DFT results

Compound  Symmetry  Method  Closest approach in energy of the next band to the lowest conduction band in the vicinity of the CBM [eV]  Smallest energy separation to the next band among states near the valence band maximum [eV]  Mean in-plane effective mass of electrons m<sub>e</sub>* [m_e]
Ca2GaSeBr5  P3m1  r2SCAN+rVV10  3.19  0.00  0.17